perovskite CaTiO3 with 4 Ba for Ca and 4 Zr for Ti in 8 formula units, one quasi-random cell, stress-free, space group P1, pseudocubic axes a ≤ b ≤ c
functional: PBEsol on r2SCAN+rVV10 geometries
remark: not checked against measurements
site-averaged aa component of the O Born effective charge tensor: -2.92 e
average O Born charge Z* parallel to b: -2.89 e
Born effective charge along c averaged over all O ions: -2.72 e

a (001) superlattice of anatase TiO2 and SiO2, 2 and 1 cation planes in turn, stress-free, space group C2/c, the ideal anatase cell's axes a ≤ b
functional: PBEsol on r2SCAN+rVV10 geometries
remark: not checked against measurements
site-averaged aa component of the O Born effective charge tensor: -2.55 e
average O Born charge Z* parallel to b: -2.55 e
Born effective charge along c averaged over all O ions: -2.24 e

rs-BaO (16-f.u. supercell, 1 Ba replaced with Mg), stress-free, space group R3m, pseudocubic axes a ≤ b ≤ c
functional: PBEsol on r2SCAN+rVV10 geometries
remark: not checked against measurements
site-averaged aa component of the O Born effective charge tensor: -2.67 e
average O Born charge Z* parallel to b: -2.67 e
Born effective charge along c averaged over all O ions: -2.67 e

perovskite CaTiO₃:Nd,Al (4 Nd_Ca + 4 Al_Ti per 8 f.u.), one quasi-random cell, stress-free, space group P1, pseudocubic axes a ≤ b ≤ c
functional: PBEsol on r2SCAN+rVV10 geometries
remark: not checked against measurements
site-averaged aa component of the O Born effective charge tensor: -2.64 e
average O Born charge Z* parallel to b: -2.66 e
Born effective charge along c averaged over all O ions: -2.69 e

RP Sr₅Zr₄O₁₃, stress-free, space group Cmc21, the ideal Ruddlesden-Popper cell's axes a ≤ b
functional: PBEsol on r2SCAN+rVV10 geometries
remark: not checked against measurements
site-averaged aa component of the O Born effective charge tensor: -2.76 e
average O Born charge Z* parallel to b: -2.76 e
Born effective charge along c averaged over all O ions: -2.71 e

rutile TiO2 with 1 La for Ti and 1 Cl for O in 16 formula units, lowest arrangement found, stress-free, space group Cm, the ideal rutile cell's axes a ≤ b
functional: PBEsol on r2SCAN+rVV10 geometries
remark: not checked against measurements; the rutile cell can't hold a distortion that may lower it; its symmetry isn't settled
site-averaged aa component of the O Born effective charge tensor: -2.74 e
average O Born charge Z* parallel to b: -2.74 e
Born effective charge along c averaged over all O ions: -3.48 e
site-averaged aa component of the Cl Born effective charge tensor: -1.33 e
average Cl Born charge Z* parallel to b: -1.33 e
Born effective charge along c averaged over all Cl ions: -1.63 e

SrZrO₃ in the perovskite structure with 1 vacant Sr site and 1 vacant O site for every 8 formula units, lowest arrangement found, stress-free, space group Pm, pseudocubic axes a ≤ b ≤ c
functional: PBEsol on r2SCAN+rVV10 geometries
remark: not checked against measurements
site-averaged aa component of the O Born effective charge tensor: -2.79 e
average O Born charge Z* parallel to b: -2.82 e
Born effective charge along c averaged over all O ions: -2.63 e